Calculated properties

Formula; Symmetry; Theory; Absorption of a small sphere in water (400 to 700 nm) [μm²/μm³]; Absorption of a small sphere in water (700 to 1350 nm) [μm²/μm³]
ScNi5P; P4/mmm; r2SCAN; 14; 3.0
trigonal Ba2 C2 Rh1; P-3m1; r2SCAN; 16; 7.0
tetragonal Hf1 Mn4 Nb3; P4/mmm; r2SCAN; 7.0; 2.9
LaMgAu2Ga2; P-3m1; r2SCAN; 18; 6.1
hexagonal Cu3 Ge1 Ta2; P6_3/mmc; r2SCAN; 16; 4.1
SrNiPdSi2; I-4m2; r2SCAN; 26; 7.9
cubic Pd6 Pt7 Y4; Im-3m; r2SCAN; 11; 3.2
orthorhombic Ga3 Pt1 Zr4; Pmm2; r2SCAN; 17; 5.9
tetragonal Ba1 Ca2 Pd1 Sr1; P4/mmm; r2SCAN; 45; 8.9
monoclinic Ga7 Zn3; C2/m; r2SCAN; 4.1; 1.1
HfTi2PtN; P4/mmm; r2SCAN; 15; 4.8
orthorhombic Al1 La2 Rh1; Amm2; r2SCAN; 19; 4.4